First-principles data

formula	symmetry	system	theory	remark	result
NaSn	P4/mmm, #123	-	WC	-	mean Fermi velocity 9.871 10⁵ m/s
WMoGe	P3m1	-	PW91	-	mean Fermi velocity 3.030 10⁵ m/s
RuCu2Al	F-43m	on the lattice of NiCu2Al	DFT (LDA)	-	mean Fermi velocity 5.618 10⁵ m/s
B2 IrAl	-	-	DFT-PBE	-	mean Fermi velocity 3.855 10⁵ m/s; shear modulus (Hill average) 89.72 GPa; Young's modulus (Hill average) 238.2 GPa; elastic constant C11 302.0 GPa; elastic constant C12 194.2 GPa; elastic constant C44 126.2 GPa
Ag2Cd	R-3m, #166	at the lattice parameters of Ag2In	DFT-r2SCAN	doubtful	mean Fermi velocity 12.10 10⁵ m/s
dicobalt phosphide	Fm-3m, #225	-	DFT-PBEsol	-	mean Fermi velocity 4.983 10⁵ m/s; shear modulus (Hill average) 117.3 GPa; Young's modulus (Hill average) 304.1 GPa; elastic constant C11 468.2 GPa; elastic constant C12 137.8 GPa; elastic constant C44 93.09 GPa
Sn2CuIn	P-6m2, #187	-	DFT-r2SCAN	doubtful	mean Fermi velocity 10.99 10⁵ m/s
L12 AuAg3	Pm-3m	-	DFT-r2SCAN	doubtful	mean Fermi velocity 11.34 10⁵ m/s
rock-salt lanthanum monoantimonide	-	(001) in-plane biaxial strain of -1%	DFT-PBEsol	-	mean Fermi velocity 4.967 10⁵ m/s; Drude plasma energy (mean over directions) 1.673 eV; Drude plasma energy (in the basal plane) 1.669 eV; Drude plasma energy (along c) 1.683 eV; resistivity times mean free path, ρλ (mean over directions) 92.02 10⁻¹⁶ Ω m²; resistivity times mean free path, ρλ (in the basal plane) 92.29 10⁻¹⁶ Ω m²
CsCl-type TiRu	-	-	DFT-PBEsol	doubtful	mean Fermi velocity 6.644 10⁵ m/s
D022 VAl3	I4/mmm	+3% biaxial strain in the (001) plane	PW91	-	mean Fermi velocity 2.048 10⁵ m/s; energy relative to the unstrained cell 23.99 meV/atom; mean in-plane stress, positive in tension 7.829 GPa
CsCl-type AlPt	-	-	DFT-r2SCAN	doubtful	mean Fermi velocity 10.77 10⁵ m/s
NbIr	Pmma, #51	at the lattice parameters of WIr	DFT-PBE	doubtful	mean Fermi velocity 4.394 10⁵ m/s
LaIn3	Pm-3m, #221	+1.5% uniaxial strain parallel to [110]	DFT-PBEsol	doubtful	mean Fermi velocity 5.777 10⁵ m/s
anti-CdI2-type ditantalum carbide	-	+2% uniaxial strain parallel to [0001]	DFT-PBEsol	doubtful	mean Fermi velocity 3.905 10⁵ m/s; Drude plasma energy (mean over directions) 3.405 eV; Drude plasma energy (in the basal plane) 3.275 eV; Drude plasma energy (along c) 3.652 eV
fcc calcium metal	Fm-3m, #225	pressurized to 6 GPa	r2SCAN+D3(BJ)	-	mean Fermi velocity 3.262 10⁵ m/s
InAlNSb	R3m, #160	-	PBE+D3(BJ)	doubtful	mean Fermi velocity 4.399 10⁵ m/s
Ti2CuAg	P4/mmm, #123	-	DFT-r2SCAN	doubtful	mean Fermi velocity 3.133 10⁵ m/s
CrB-type CaSi	Cmcm	at 6 GPa	DFT-r2SCAN	doubtful	mean Fermi velocity 3.578 10⁵ m/s
CsCl-type MgPd	Pm-3m	-	optB88-vdW	doubtful	mean Fermi velocity 6.365 10⁵ m/s
Ag2CuAl	I-4m2, #119	-	DFT-r2SCAN	doubtful	mean Fermi velocity 10.72 10⁵ m/s
PtSnO2	R-3m	on the lattice of PtCoO2	DFT-PBE	doubtful	mean Fermi velocity 5.291 10⁵ m/s
B2 W0.5Mo0.5	-	-	optB88-vdW	doubtful	mean Fermi velocity 6.091 10⁵ m/s
Ni3Si	Pm-3m	-2.4% uniaxial strain along [110]	DFT-r2SCAN	-	mean Fermi velocity 1.785 10⁵ m/s; energy relative to the unstrained cell 6.700 meV/atom; uniaxial stress, positive in tension -8.944 GPa
L12 LaPd3	Pm-3m	-	DFT (LDA)	doubtful	mean Fermi velocity 7.393 10⁵ m/s
metallic silver	-	(001) in-plane biaxial strain of -0.75%	PBEsol+SOC	-	mean Fermi velocity 14.14 10⁵ m/s
B11 TiAg	-	(001) in-plane biaxial strain of +1.5%	DFT-r2SCAN	doubtful	mean Fermi velocity 3.078 10⁵ m/s; energy relative to the unstrained cell 3.801 meV/atom
Ti2AgAl	P3m1, #156	-	PBE+rVV10L	-	mean Fermi velocity 2.565 10⁵ m/s
hexagonal close-packed rhenium	-	(0001) in-plane biaxial strain of +1.2%	revPBE	doubtful	mean Fermi velocity 4.736 10⁵ m/s
ordered W0.75Mo0.25	P4/mmm, #123	-	DFT-PBEsol	doubtful	mean Fermi velocity 6.221 10⁵ m/s
L12 PdCu3	Pm-3m	on the lattice of AuCu3	DFT-PBE	doubtful	mean Fermi velocity 6.300 10⁵ m/s
Au2PdIn	P3m1, #156	-	WC	doubtful	mean Fermi velocity 7.764 10⁵ m/s